Computed values

compound	space group	system	method	result
BaRhPt2Ga4	R-3m, No. 166	neutral Pt vacancy defect (VPt), 32-atom simulation cell	MS-B86bl	average DOS within approximately ±0.4 eV of the Fermi level 0.403 states/eV per atom
BaIr2Sn2	P4/nmm	-	optB88-vdW	average DOS within approximately ±0.2 eV of the Fermi level 0.603 states/eV per atom
La2Rh4GaSn3	C222, No. 21	As dopant on a Sn site (AsSn) (4-fold site), 1 in every 9 substituted	DFT-r2SCAN	lattice parameter a 6.333 Å; unit-cell edge length b 6.323 Å; c-axis length 10.43 Å; average distance from the dopant site to its 4 nearest neighbors 2.420 Å; volumetric strain based on volume per atom -1.331 %
NaLiY2F8	Cmcm, No. 63	neutral F vacancy defect (VF) (next to 2 Y), relative to the pure elements, supercell of 24 atoms	DFT-r2SCAN	ΔE_f 6.89 eV
HgZnS2	-	(110) thin film, approximately 8 Å thick, indexed in the ordered unit cell, with Se on the outermost S sites	DFT-PBEsol	theoretical energy band gap 1.39 eV
InAlAsSb	Pmn2_1, No. 31	(100) surface plane, 15.1 Å thick film	DFT-PBEsol	theoretical lowest direct band-gap energy E_dir 0.971 eV
K3BiO4	P-1, No. 2	(010) surface plane, 12.3 Å thick film	DFT-PBEsol	theoretical lowest direct band-gap energy E_dir 1.431 eV
Y3PSb2	I4/mmm	(110) surface, 11.9 Å film	r2SCAN+SOC	WF 4.04 eV